Calculated properties

Within r2SCAN meta-GGA, Si3Ge (P-4m2) with B on 0.694% of the Si sites (2.5×10²⁰ cm⁻³) (ordered alloy, periodic array of neutral dopants, site beside 4 Si, at the undoped r2SCAN lattice, a competing form, moved to the site beside 2 Si and 2 Ge, site symmetry mm2) (remark: not checked against measurements) is found to have an excess energy over the preferred structure with the dopant on a site of -42m symmetry of 0.120 eV, a mean nearest-neighbour distance of boron of 2.117 Å, a shortest nearest-neighbour bond length at the boron atom of 2.086 Å, a maximum nearest-neighbour distance of B of 2.149 Å and a B displacement from the substitutional site of 0.02 Å.